First-principles data

When an arsenic-for-carbon substitution (As_C) in zincblende silicon carbide (charge +1) is calculated with PBEsol (partly with r2SCAN force constants) + T-matrix (remark: not checked against measurements; the defect's scattering is probably a little low; a weak resonance can come from the cell's size), the resonant frequency of phonon–defect scattering is 5.0 THz.